Calculated properties

Calculations on ScZrTi2As2 [I4mm] (on the lattice of ScZrTi2Sb2) with LAK yield a density of states within about 0.2 eV of the Fermi level of 0.771 states/eV per atom.
Calculations on rhombohedral As₂Ga₄InN₃ [R3m] with hybrid DFT (HSE06) yield a density of states within about 0.2 eV of the Fermi level of 0.080 states/eV per atom.
With DFT-LDA, we obtain for hexagonal CSi₃ [P6̄m2] (+2.25% biaxial strain in the (0001) plane, other dimensions held) a density of states within about 0.2 eV of the Fermi level of 0.138 states/eV per atom.
Calculations on NiSi2 [Fm-3m] (+2.25% biaxial strain in the (110) plane) with DFT (r2SCAN) yield a density of states within about 0.2 eV of the Fermi level of 0.283 states/eV per atom, a mean Fermi velocity of 6.525 10⁵ m/s, an energy relative to the unstrained cell of 11.45 meV/atom and a mean in-plane stress, positive in tension of 5.890 GPa.
Calculations on SrAgSb [P-6m2] with SCAN yield a density of states within about 0.2 eV of the Fermi level of 0.188 states/eV per atom and a mean Fermi velocity of 3.851 10⁵ m/s.
With TM, we obtain for tetragonal IrP₂Y [I4̄m2] (on the lattice of YNiP2) a density of states within about 0.2 eV of the Fermi level of 0.455 states/eV per atom and a mean Fermi velocity of 4.614 10⁵ m/s.
Calculations on orthorhombic CaCuLaNi [Amm2] with DFT (PBEsol) yield a density of states within about 0.2 eV of the Fermi level of 0.738 states/eV per atom, a shear modulus (Hill average) of 20.22 GPa, a Young's modulus (Hill average) of 53.53 GPa, a Drude plasma energy (mean over directions) of 3.621 eV, a resistivity times mean free path, ρλ (mean over directions) of 15.15 10⁻¹⁶ Ω m² and a Poisson's ratio (Hill average) of 0.324.
With DFT (PBEsol), we obtain for LaNiSn2Ge [I4mm] a density of states within about 0.2 eV of the Fermi level of 0.319 states/eV per atom, a shear modulus (Hill average) of 36.71 GPa, a Young's modulus (Hill average) of 96.41 GPa, an elastic constant C11 of 132.2 GPa, an elastic constant C12 of 60.80 GPa and an elastic constant C13 of 63.19 GPa.
Calculations on Ba2Cd3Ag [R-3m] with DFT (r2SCAN) yield a density of states within about 0.2 eV of the Fermi level of 0.822 states/eV per atom, a Drude plasma energy (mean over directions) of 4.151 eV, a Drude plasma energy (in the basal plane) of 4.315 eV, a Drude plasma energy (along c) of 3.802 eV, a resistivity times mean free path, ρλ (mean over directions) of 14.11 10⁻¹⁶ Ω m² and a resistivity times mean free path, ρλ (in the basal plane) of 12.78 10⁻¹⁶ Ω m².
Calculations on TaNb2TiN4 [P3m1] (on the lattice of TaNb2VN4) with hybrid DFT (HSE06) yield a density of states within about 0.2 eV of the Fermi level of 0.218 states/eV per atom.
With DFT-LDA, we obtain for tetragonal Nb₂Ru [P4/mmm] a density of states within about 0.2 eV of the Fermi level of 0.891 states/eV per atom.
With rSCAN, we obtain for Mg2TiAl [P4/mmm] a density of states within about 0.2 eV of the Fermi level of 0.547 states/eV per atom and a mean Fermi velocity of 3.963 10⁵ m/s.
Calculations on trigonal GeSi₂Sn [P3m1] with r²SCAN+SOC yield a density of states within about 0.2 eV of the Fermi level of 0.015 states/eV per atom.
With BLYP, we obtain for tetragonal BaCa₃Zn₂ [P4mm] a density of states within about 0.2 eV of the Fermi level of 0.781 states/eV per atom, a shear modulus (Hill average) of 14.26 GPa, a Young's modulus (Hill average) of 36.44 GPa, an elastic constant C11 of 50.55 GPa, an elastic constant C12 of 14.88 GPa and an elastic constant C13 of 19.33 GPa.
With DFT (PBEsol), we obtain for rhombohedral InSc₂Te [R3m] a density of states within about 0.2 eV of the Fermi level of 0.789 states/eV per atom, a shear modulus (Hill average) of 28.97 GPa, a Young's modulus (Hill average) of 75.56 GPa, an elastic constant C11 of 88.85 GPa, an elastic constant C12 of 41.55 GPa and an elastic constant C13 of 54.50 GPa.
With HSE12s, we obtain for tetragonal Cu₂MoNi [P4/mmm] (remark: doubtful: a missing or small moment may come from starting with too little spin, or none) a density of states within about 0.2 eV of the Fermi level of 0.662 states/eV per atom and a mean Fermi velocity of 4.400 10⁵ m/s.
With OFR2, we obtain for hexagonal AlCaCu [P6̄2m] a density of states within about 0.2 eV of the Fermi level of 0.547 states/eV per atom.
With DFT (PBEsol), we obtain for cubic Mo₂TaTi [Fm3̄m] a density of states within about 0.2 eV of the Fermi level of 1.152 states/eV per atom, a mean Fermi velocity of 5.076 10⁵ m/s, a shear modulus (Hill average) of 48.79 GPa, a Young's modulus (Hill average) of 136.1 GPa, an elastic constant C11 of 309.6 GPa and an elastic constant C12 of 168.2 GPa.
With rVV10, we obtain for trigonal S₃SeSnW [P3m1] a density of states within about 0.2 eV of the Fermi level of 0.320 states/eV per atom, a shear modulus (Hill average) of 24.28 GPa, a Young's modulus (Hill average) of 61.35 GPa, an elastic constant C11 of 133.8 GPa, an elastic constant C12 of 35.11 GPa and an elastic constant C13 of 16.57 GPa.
With vdW-DF3-opt1, we obtain for cubic AsPdRh [F4̄3m] a density of states within about 0.2 eV of the Fermi level of 0.628 states/eV per atom, a mean Fermi velocity of 4.062 10⁵ m/s, a shear modulus (Hill average) of 17.84 GPa, a Young's modulus (Hill average) of 51.79 GPa, an elastic constant C11 of 182.0 GPa and an elastic constant C12 of 177.2 GPa.
With r²SCAN+rVV10, we obtain for Fe₂GaNi inverse Heusler alloy a density of states within about 0.2 eV of the Fermi level of 0.457 states/eV per atom, a mean Fermi velocity of 4.631 10⁵ m/s, a spin polarisation near the Fermi level of -19.03 % and a largest spin moment on one atom of 2.862 μB.
With hybrid DFT (HSE06), we obtain for tetragonal Ag₂GaY₃ [P4/mmm] a density of states within about 0.2 eV of the Fermi level of 0.462 states/eV per atom, a shear modulus (Hill average) of 35.99 GPa, a Young's modulus (Hill average) of 91.64 GPa, an elastic constant C11 of 103.4 GPa, an elastic constant C12 of 46.95 GPa and an elastic constant C13 of 49.30 GPa.
Calculations on Ru3CuAl2 [P3m1] (on the lattice of Ag3CuAl2) with LDA (VWN) yield a density of states within about 0.2 eV of the Fermi level of 0.970 states/eV per atom.
With rev-vdW-DF2, we obtain for IrSnTe4 [C2/m] (+4.5% uniaxial strain along [001], other dimensions held) a density of states within about 0.2 eV of the Fermi level of 0.494 states/eV per atom.